| formula | space group | system | theory | calculated band gap [eV] |
|---|---|---|---|---|
| tetragonal Ba2Cu4Sn3Bi | P-4m2, No. 115 | (100) in-plane biaxial strain of -2% | HSE06 hybrid DFT | 0.00 |